According to DFT-PBEsol, layered hexagonal (held flat) Al0.67Sc0.33N with Ca on 8.33% of the cation sites and O on 8.33% of the anion sites (stress-free, one quasi-random Al28Sc16Ca4N44O4 cell) (remark: the same calculation in HSE06 missed its lab check) has a computed band gap (counting any defect levels) of 1.49 eV. According to transition-state theory on optB88-vdW//r2SCAN+rVV10, the reaction O-H* + MoCl5 → O-MoCl4* + HCl at a full inhibitor layer of acetylacetone (enol) (bound by Hacac + OH* → C5H7O2* + H2O; 3.6 per nm²), less one molecule per cell, on amorphous Al2O3 with 7.2 OH per 100 Å² of surface (1.11 nm² supercell, gas pressure 10 Pa) (remark: not checked against measurements; a product has no bond to the surface, and might desorb; a surface atom is drawn up, over an unknown barrier; from a constrained structure, not a true saddle; one patch of a glass that a learned potential made; the slab has a lower form; the top may be a constrained point on the way into the layer; with estimated vibrations) has a log10 of the back-reaction rate constant in s⁻¹ at 400 °C of 0.4. According to DFT-HSE06, Ta4N5 (I4/m) (r2SCAN structure) has a mean Fermi velocity vF of 10.5 ×10⁵ m/s. According to rev-vdW-DF2, CNH on the Si-terminated (10-12) surface of NbSi2 (remark: this method missed its lab check) has an E_form (ref. CH4(g), NH3(g), H2(g)) of 1.17 eV. At the ωB97M-V/SMD//B3LYP-D4 level, Si-Si bond cleavage in Si(OH)3-SiH3 (a cluster model of silicon) by F⁻ in aqueous solution (4 additional explicit H₂O, etchant at 1 mol L⁻¹, associative reaction path) (remark: this method missed its lab check; the change with temperature is unreliable) shows an overall free-energy barrier ΔG‡ (80 °C, largest climb from the reactants or any earlier minimum) of 51.8 kJ/mol and a log₁₀(k_TST/s⁻¹) per bond (80 °C, [etchant] = 1 M) of 5.2. According to r2SCAN+rVV10, tetragonal (P42/nmc) HfO2 doped with Mo on 12.5% of the cation sites and charge-compensating vacancies on 6.25% of the cation sites (stress-free, Hf26Mo4O64 SQS supercell, one configuration) (remark: the tetragonal cell is distorted, and is tetragonal only on average) has a V/N_cation of 33.21 Å³. According to PBE0-D3(BJ), the gas-phase reaction MoCl5Br → MoCl5 + Br has a d(Mo-Br) to the leaving ligand in the reactant of 2.432 Å, a total Mayer-Wiberg bond order to the leaving ligand of 0.99, a reciprocal of the compliance constant of the bond that breaks of 166 N/m, a net Bader charge on the leaving group in the reactant of -0.30 e and a De to unrelaxed fragments of 185 kJ/mol. At the ωB97M-V/SMD//B3LYP-D4 with 12 explicit outer waters level, [Si(C2O4)(OH)3]− in water (trigonal bipyramidal, singlet, ligand bound by 2 carboxyl O; ligand, in any protonation state: oxalate) shows a net intrinsic atomic orbital charge of the outer-sphere water molecules of -0.14 e. According to DFT-PBEsol, the band of the scissor of NH2 bonded to Mo (one mode per cell) at the reacting site after the step O-MoCl4* + NH3 → O-MoCl3(NH2)* + HCl (earlier: MoCl5 binds at O-H and loses Cl as HCl) on α-cristobalite SiO2(101) surface with 4.9 single silanol groups per nm² (1.6 nm² per periodic cell) (remark: not checked against measurements; the product may have lower forms) has an IR intensity per cell with the field normal to the surface of 4.2 km/mol. At the harmonic transition-state theory on r2SCAN+rVV10//rev-vdW-DF2 level, Ti(NH3)F2* dissociation into TiF2* and NH3* on the N/Ti-terminated TiN(100) surface (remark: the same calculation in rev-vdW-DF2 missed its lab check on barriers) shows a log10 k_fwd (s⁻¹) at 200 °C of 6.5, a log10 k_fwd (s⁻¹) at 300 °C of 7.5, a log10 k_fwd (s⁻¹) at 400 °C of 8.3 and a log10 of the reverse rate coefficient in s⁻¹ per surface site at 300 °C, for unit coverages of the reacting species of 9.6. At the r2SCAN+rVV10//rev-vdW-DF2 level, atomic P adsorbed on Ru/Si-terminated CsCl-type RuSi(110) (remark: the same calculation in rev-vdW-DF2 missed its lab check) shows a formation energy ΔEf with respect to gaseous PH3 and H2 of -0.80 eV. According to r2SCAN on PBEsol geometries, randomly located oxygen interstitial defects (O_i) in Cu (Fm-3m) (N_defects/N_sites = 12.0/100) has an electronic density of states at the Fermi energy, N(EF) of 0.27 states/(eV atom).